First-principles data

B2GP-PLYP-D3(BJ)//ωB97X-D3(BJ) predicts that the gas-phase dissociation HiPr-fmd → CH3CHNHCHNCH(CH3)2 + CH3 (parent molecule: N,N'-diisopropylformamidine) (remark: not checked against measurements) has a BDE(0 K) of 3.38 eV.
B2GP-PLYP-D3(BJ)//ωB97X-D3(BJ) gives the gas-phase dissociation SiMe2(NH2)2 → SiMe2(NH2) + NH2 (remark: not checked against measurements) a BDE(0 K) of 4.62 eV.
PBE0-D3(BJ)//ωB97X-D3(BJ) gives the gas-phase dissociation RhMe → Rh + CH3 (remark: not checked against measurements; a ground state's spin is unsure; an atom's spin-orbit lowering may be too small) a BDE(0 K) of 2.33 eV.
B2GP-PLYP-D3(BJ)//ωB97X-D3(BJ) gives the gas-phase dissociation Sn(iPr) → Sn + iPr (remark: not checked against measurements; an atom's spin-orbit lowering may be too small) a BDE(0 K) of 1.88 eV.